Simulation summary

MoVS4 (molybdenum vanadium sulfide) (P-6m2) | rev-vdW-DF2 | net moment 0.12 μB per atom
silver bromide (F-43m) | LDA | mean electron mass 0.18 electron masses [measured: AgBr (phase not stated): electron mass = 0.2897 m_e (polaron mass, at 5 K or lower, cyclotron resonance)]